First-principles data

Sc2O2Se in I4/mmm, No. 139; rev-vdW-DF2; volume per atom: 15 Å³/atom
MgCdSe2 in R3m, No. 160; GGA-PBE; volume per atom: 28 Å³/atom
MgZn2O3 in Imm2; SevenNet-0 (machine-learned potential); volume per atom: 12 Å³/atom
Pt4SiGe in Cmmm, No. 65; r2SCAN+D3(BJ)-ATM; volume per atom: 16 Å³/atom